DFT results

Q: What does DFT-HSE06 give for Lu on Hf's site next to Ta on Hf's site in monoclinic HfO2 in P21/c (in its lowest form at each charge) (remark: not checked against measurements)?
A: The ΔE^f (q = 0, hydrostatic, ΔV/V0 = -1.5%) is 25 meV, the ΔE^f (q = 0, hydrostatic, ΔV/V0 = +1.5%) is -30 meV, the change in defect formation energy at -2% biaxial strain in the (001) plane for charge state 0 is 28 meV, the change in defect formation energy at +2% biaxial strain in the (001) plane for charge state 0 is -50 meV, the strain-induced shift in formation energy for charge state q = 0, uniaxial stress along [100], ε = -1% is 8 meV and the strain-induced shift in formation energy for charge state q = 0, uniaxial stress along [100], ε = +1% is -10 meV.

Task: estimate the DFT-HSE06 result for Va_{C}-Mg_{Si} in 4H-silicon carbide (in its lowest form at each charge) (remark: not checked against measurements).
Answer: hydrostatic strain-induced shift in formation energy for charge state q = +1 at ΔV/V = -1.5%, with EF at the valence band maximum 85 meV, hydrostatic strain-induced shift in formation energy for charge state q = +1 at ΔV/V = +1.5%, with EF at the valence band maximum -95 meV, strain-induced shift in formation energy under -2% in-plane biaxial strain on (001), q = +1, EF = E_VBM 154 meV, strain-induced shift in formation energy under +2% in-plane biaxial strain on (001), q = +1, EF = E_VBM -143 meV, ΔE_form (-1% strain, uniaxial stress ∥ [100], q = +1, EF at VBM, most stable orientation) 44 meV and ΔE_form (+1% strain, uniaxial stress ∥ [100], q = +1, EF at VBM, most stable orientation) -18 meV

Q: What does DFT-HSE06 give for Va_{Ga}-Se_{As} in zinc blende gallium arsenide in F-43m (in its lowest form at each charge)?
A: The hydrostatic strain-induced shift in formation energy for charge state q = -2 at ΔV/V = -1.5%, with EF at the valence band maximum is -96 meV, the hydrostatic strain-induced shift in formation energy for charge state q = -2 at ΔV/V = +1.5%, with EF at the valence band maximum is 78 meV, the formation energy relative to the unstrained crystal at -2% biaxial strain in the (001) plane, most stable orientation, defect charge -2, Fermi energy at the valence band edge is -340 meV, the formation energy relative to the unstrained crystal at +2% biaxial strain in the (001) plane, most stable orientation, defect charge -2, Fermi energy at the valence band edge is -186 meV, the ΔE_form (-1% strain, uniaxial stress ∥ [110], q = -2, EF at VBM, most stable orientation) is -159 meV and the ΔE_form (+1% strain, uniaxial stress ∥ [110], q = -2, EF at VBM, most stable orientation) is -43 meV.